DFT results

DFT (PBEsol) predicts that a substitutional Zn impurity at the Ga site (Zn_Ga) in intermetallic GaAl₂ in P3̄m1, trigonal (substituted fraction x = 1/9) has a lattice constant a of 2.885 Å, a lattice constant c of 6.882 Å, a mean distance from the doped site to its 12 nearest neighbours of 2.845 Å and a change in volume per atom of -0.676 %.